Compound; Symmetry; Case; Method; Remark; Result
vapor-phase HCl addition to MoOF4 producing Mo(OH)ClF4; -; -; transition-state theory with Eckart tunneling on CCSD(T)//ωB97X-D3(BJ); "not checked against measurements; may be far slower at low pressure; its basis overbinds saddles with such heavy atoms, so the barrier is probably too low"; "log10 rate constant (cm3 molecule-1 s-1, 100 °C, high-P limit) -30.1; log10 rate constant (cm3 molecule-1 s-1, 200 °C, high-P limit) -26.6; log10 rate constant (cm3 molecule-1 s-1, 300 °C, high-P limit) -24.2; log10 rate constant (cm3 molecule-1 s-1, 400 °C, high-P limit) -22.5"
formation of adsorbed EtCp and SiCl3 from adsorbed cyclo[C(CH2CH3)(SiCl3)CHCHCHCH] on CsCl-type RuSi(110) terminated by both ruthenium and silicon; -; -; harmonic transition-state theory on optB88-vdW//rev-vdW-DF2; "the same calculation in rev-vdW-DF2 missed its lab check on barriers; a much lower path may exist"; "log10 of the forward rate constant in s⁻¹ at 200 °C 1.5; log10 of the forward rate constant in s⁻¹ at 300 °C 3.7; log10 of the forward rate constant in s⁻¹ at 400 °C 5.2; log10 of the reverse rate constant in s⁻¹ at 300 °C, per site at unit coverages -9.2; log10 of the reactive uptake coefficient per gas-surface collision at T = 300 °C -7.9"
SiH4* → SiH3* + H* on the Si-terminated (10-11) surface of hexagonal MoSi2; -; -; harmonic transition-state theory on RPBE//rev-vdW-DF2; the saddle is mainly another motion than the bond's breaking; "log10 of the reverse rate constant in s⁻¹ at 300 °C, per site at unit coverages 4.3; log10 of the reactive uptake coefficient per gas-surface collision at T = 300 °C -6.3"
H interstitial near the interface between HfO2/SiO2 and Si0.5Ge0.5(001) strained to Si; -; 0.3 Å into the Si0.5Ge0.5 from interface 1, the upper (001) face of Si0.5Ge0.5 against SiO2, bonded to 1 Ge + 1 Si at charge +1, bonded to 1 Si at charge -1; HSE06; one site in one model; "net spin magnetic moment in charge state -1 0.00 μB; length of the shortest bond formed by the H atom, with Si, charge state -1 1.49 angstrom; IAO charge on the hydrogen atom (q = -1) -0.19 e"
5-layer stack of GaS in AbbA BccB CaaC AbbA BccB stacking; -; sites lettered from the bottom, anions in capitals; HSE06 on r2SCAN+rVV10 geometries; not checked against measurements; calculated electronic band gap 2.5 eV
clean TiC(100) surface; -; reaction MoF6 → MoF4* + F* + F* (in which further bonds part too), 1.21 nm² cell, gas at 10 Pa; transition-state theory on r2SCAN+rVV10; "this method missed its lab check on sticking probabilities; a lower path may exist; other bonds change too; the saddle covers only part of the step; the saddle may be that of another motion"; "log10 of the site-normalised net rate (s⁻¹) at 150 °C, parallel reactions not considered 4.2; log10 of the site-normalised net rate (s⁻¹) at 250 °C, parallel reactions not considered 4.2; log10 of the site-normalised net rate (s⁻¹) at 350 °C, parallel reactions not considered 4.2; log10 of the site-normalised net rate (s⁻¹) at 450 °C, parallel reactions not considered 4.1"
reaction Co(cyclo[CCHCHCHCH])(Cp)* → Co(Cp)* + cyclo[CCHCHCHCH]* on Co(0001); -; -; harmonic transition-state theory on r2SCAN+rVV10//rev-vdW-DF2; "the same calculation in rev-vdW-DF2 missed its lab check on barriers; its magnetic state may differ from rev-vdW-DF2's; the saddle has no imaginary mode on a rigid slab"; "log10 of the forward rate constant in s⁻¹ at 200 °C 5.6; log10 of the forward rate constant in s⁻¹ at 300 °C 7.0; log10 of the forward rate constant in s⁻¹ at 400 °C 7.9"
clean (0001)-oriented α-Al2O3 slab; -; ligand transfer O* + COCl2 → O-COCl* + Cl*, which hands Cl to a top Al atom (originally bonded to 3 O), 1.37 nm² cell; transition-state theory on ωB97M-V//r2SCAN+rVV10; "not checked against measurements; the barrier may be largely the molecule's release from another site"; "log10 of the rate in s⁻¹ at which a free site reacts over the barrier with the gas at 1 Torr, 150 °C 1.2; log10 of the rate in s⁻¹ at which a free site reacts over the barrier with the gas at 1 Torr, 250 °C 1.2; log10 of the rate in s⁻¹ at which a free site reacts over the barrier with the gas at 1 Torr, 350 °C 1.2; lg(k/s⁻¹) at 150 °C, reactant already adsorbed 2.0; lg(k/s⁻¹) at 250 °C, reactant already adsorbed 4.0; lg(k/s⁻¹) at 350 °C, reactant already adsorbed 5.4"
I/C54-TiSi2(131) (atomic adlayer, Si/Ti-terminated surface, a < b < c); -; 1.11 nm² cell; optB88-vdW//rev-vdW-DF2; not checked against measurements; "average formation energy per adsorbate at a coverage of 0.9 nm⁻², relative to gas-phase I2 -2.14 eV; average formation energy per adsorbate at a coverage of 1.8 nm⁻², relative to gas-phase I2 -2.13 eV; average formation energy per adsorbate at a coverage of 2.7 nm⁻², relative to gas-phase I2 -2.12 eV; average formation energy per adsorbate at a coverage of 3.6 nm⁻², relative to gas-phase I2 -2.04 eV; average formation energy per adsorbate at a coverage of 4.5 nm⁻², relative to gas-phase I2 -2.00 eV; average formation energy per adsorbate at a coverage of 5.4 nm⁻², relative to gas-phase I2 -1.97 eV"
interstitial H in a stack of amorphous HfO2 between TiN(001) electrodes with 5.2 more O per nm²; -; 3.2 Å inside the electrode from interface 1, 8.6×10¹³ per cm²; LAK; "one site in one model; only its sign was checked against measurements"; shift in electron barrier height (positive if the EWF increases) 0.00 eV
gas-phase silylation reaction Nb(N(CH3)2)5 + SiH4 → Nb(N(CH3)2)4(SiH3) + HN(CH3)2; -; -; transition-state theory with Eckart tunneling on PW6B95-D3(BJ)//ωB97X-D3(BJ); not checked against measurements; "log10 rate constant (cm3 molecule-1 s-1, 100 °C, high-P limit) -30.1; log10 rate constant (cm3 molecule-1 s-1, 200 °C, high-P limit) -26.7; log10 rate constant (cm3 molecule-1 s-1, 300 °C, high-P limit) -24.5; log10 rate constant (cm3 molecule-1 s-1, 400 °C, high-P limit) -22.8"
reaction Ru(Me-amd)2(CO)2* → Ru(Me-amd)2(CO)* + CO* on Al-terminated RuAl(100); -; Me-amd: N,N'-dimethylacetamidinate; rev-vdW-DF2; this method puts whole depositions too far uphill; ΔE_rxn (species adsorbed separately) -2.17 eV
rhombohedral TiBaO3; No. 160; Ba-site Ga; r2SCAN; -; "nearest-neighbour Ga–O distance, charge state +1 1.91 angstrom; gallium displacement from the lattice site in the +1 charge state 1.28 angstrom; nearest-neighbour Ga–O distance, charge state -1 2.51 angstrom; gallium displacement from the lattice site in the -1 charge state 0.32 angstrom"
first transition state in the aqueous cleavage of the B-O bond of [B(OH)F2-OSiH3]⁻ (a cluster model of borosilicate glass) by H3PO4; -; "3 further explicit waters, etchant at 1 mol/L, dissociative path; at this point: B-O breaks and H transfer"; B3LYP-D4/C-PCM; -; "B–O_LG distance (LG: leaving group) 2.141 angstrom; imaginary-mode frequency ν_i (magnitude) 102 cm^-1"
W substituting for one Mo atom at a depth of 4.6 Å in Mo(100); -; -; rev-vdW-DF2; -; "W z-coordinate relative to the top atoms of the clean slab (positive towards vacuum) -4.59 angstrom; off-center displacement of W 0.00 angstrom; distance from the tungsten atom to its nearest molybdenum neighbor 2.72 angstrom; W Bader charge -0.13 e; max. host atom displacement 0.01 angstrom"
methylated amorphous SiO2 with 2.8 × 10¹⁴ Si-CH3/cm² and 1.4 × 10¹⁴ OH/cm² (SiOCH model); -; "reaction Ru(dmbd)(CO)3 → Ru(dmbd)(CO)2* + CO (Ru(dmbd)(CO)3 = tricarbonyl(2,3-dimethylbutadiene)ruthenium) at a full inhibitor layer of acetic acid (bound by AcOH + OH* → C2H3O2* + H2O; 0.7 per nm²), 1.45 nm² cell"; optB88-vdW//r2SCAN+rVV10; "not checked against measurements; an unconfirmed saddle; one patch of a glass that a learned potential made; the slab may have a lower form"; "transition-state energy relative to the separated reactants 0.80 eV; E_TS − E_IS, with the adsorbed state as initial state (IS) 1.63 eV; increase in TS energy caused by the inhibitor, relative to the uninhibited surface, each at its best site 0.11 eV"
clean 2×1-reconstructed Si(001) surface; -; "band of the bend of SiH bonded to three Si (the lower in wavenumber of 2 such; one mode per cell) at the reacting site after the step BH3(g) → BH2* + H* (at the two atoms of one dimer (bare Si and bare Si)), 2.4 nm² cell"; r2SCAN+rVV10; "not checked against measurements; this method's intensities are noisy on Si and Ge, and weak ones by twofold or more; the product may have lower forms"; absolute IR intensity A per cell (E-field perpendicular to the surface) 0.4 km/mol
gas-phase bond fission of BCl2(OH) yielding BCl(OH) + Cl; -; -; ωB97M-V//ωB97X-D3(BJ); not checked against measurements; ΔE_diss(0 K) 5.22 eV
NH on Rh(111); -; 1.01 nm² cell; rev-vdW-DF2; -; "Φ at 1.0 adsorbates per nm² 5.10 eV; adsorbate Bader charge, averaged over the adlayer, at 1.0 adsorbates/nm² -0.49 e; Φ at 4.0 adsorbates per nm² 4.18 eV; adsorbate Bader charge, averaged over the adlayer, at 4.0 adsorbates/nm² -0.51 e; Φ at 6.0 adsorbates per nm² 3.56 eV; adsorbate Bader charge, averaged over the adlayer, at 6.0 adsorbates/nm² -0.52 e"
fluorine-passivated wurtzite ZnO(10-10) with 11.9 fluorine atoms per nm²; -; reaction Zn(C2H5)* + F* + Zn(C2H5)2(g) → Zn(C2H5)2* + ZnF(C2H5)(g) at a top Zn atom (originally bonded to 4 F and 1 O), 1.34 nm² cell; r2SCAN+rVV10; "not checked against measurements; a state may be metastable; the surface is metastable, as it has a lower form"; reaction energy of the ligand's uptake 0.46 eV
O2 on amorphous HfO2 with 6.7 OH/nm²; -; coverage 0.84 per nm², intact; r2SCAN+rVV10; one small patch, and a learned potential made the glass; "adsorbate net charge from Bader analysis -0.03 e; adsorbate-induced shift of the vacuum level -0.03 eV; modulus of the adsorbate's Hirshfeld-projected spin magnetic moment 1.95 μB"
the bcc Mo(110) / fcc Ir(111) junction; -; the lowest in energy of 3 small samples, listed from the bottom up, matched at 14:15 surface cells, strained by up to 1.1%, each crystal's close-packed rows turned from the last one's by 11°, with about 50% of the atoms exchanged at random between the two interfacial planes; RPBE; "the same calculation in r2SCAN missed its lab check; the mixing is imposed, and needn't be stable"; work of adhesion (WoA) at the bottom Mo/top Ir interface, incl. demixing energy 5.00 J/m^2
hexagonal WAl5; No. 182; randomly located aluminum vacancy defects (V_Al), 6.2 per 100 lattice sites, or 8% of the Al sites; LDA on PBEsol geometries; many defects may have changed form on relaxing; g(E_F), electronic density of states per atom at the Fermi level 0.38 states/(eV atom)
alpha-Ga2O3; R-3c; Br on O's site; HSE06; -; "nearest-neighbour Br–Ga distance, charge state +1 2.28 angstrom; bromine displacement from the lattice site in the +1 charge state 0.18 angstrom"